DFT results

A neutral Nb antisite on the Pd site (Nb_Pd) in Ta2Nb5Pd [I4/mmm, #139] (supercell of 32 atoms) was studied in r2SCAN, where its near-Fermi-level density of states (DOS, window half-width ≈ 0.4 eV) equals 1.046 states/eV per atom.
Fe2Ge (101) [I4/mmm, #139] (film 11.3 angstroms in thickness) was studied in r2SCAN, where its specific surface energy equals 1.58 J/m².
Au substituting for In in InBi [P4/nmm] (1 in 16) was studied in PBEsol, where its unit-cell edge length a equals 4.829 Å, its c-axis lattice parameter equals 4.956 Å, its average of the 12 shortest interatomic distances from the doping site equals 3.384 Å and its relative change in mean atomic volume equals -1.353 %.
SrIr2Si2 (100) [I4/mmm, #139] (film 16.4 angstroms in thickness) was studied in HSE12, where its E_vac − EF equals 4.19 eV.